Calculated properties

hexagonal sodium hydride [#194], element: H, temperature: 600, vacancies: 2
functional: PET-MAD corrected by r2SCAN, by classical dynamics
log10 of the H tracer diffusion coefficient (or its upper bound) at 600 K with 2% H vacancies, from MD with a DFT-corrected potential: -6.88 cm²/s
log₁₀ σ_H (ionic, 600 K, 2% of H sites vacant, value or upper limit): -1.77 log₁₀ of S/cm
Arrhenius activation energy of hydrogen diffusivity with 2% of hydrogen sites unoccupied from MD simulations using a DFT-corrected machine-learning potential: 0.49 eV